Simulation summary

Compound & Symmetry & Case & Theory & Remark & ⁷⁵As isotropic hfcc [MHz] & Axial component T of the As-75 hyperfine tensor (A∥ = a$_{iso}$ + 2T) [MHz] \\
\hline
zinc-blende GaAs & F$\bar{4}$3m & Si–O complex (Si$_{\mathrm{Ga}}$–O$_{\mathrm{As}}$), charge -1, spin 1/2, about Cs symmetry, nucleus: As with 4 Ga at 2.44 to 2.68 Å, 2.68 Å from the atom with the most spin, mean of 2 alike & DD-PBE0 on HSE06 geometries & this charge is never the stable one; the isotropic part lacks core polarization & 272 & 11.1 \\